Calculated properties

compound, space group, method, result
CuHfNaS₂Se, "Cmcm, orthorhombic", DFT (r2SCAN), EFG Vzz (Se) -2.45 ×10²¹ V/m²; η of the EFG at Se 0.87; EFG Vzz (S) 3.23 ×10²¹ V/m²; η of the EFG at S 0.57; abs(CQ) for S 5.42 MHz; maximum sulfur nuclear quadrupole resonance (NQR) frequency 2.85 MHz
Co3OF5, Amm2, r²SCAN+U, EFG Vzz (O) -3.95 ×10²¹ V/m²; η of the EFG at O 0.45; abs(CQ) for O 2.44 MHz; maximum oxygen nuclear quadrupole resonance (NQR) frequency 0.707 MHz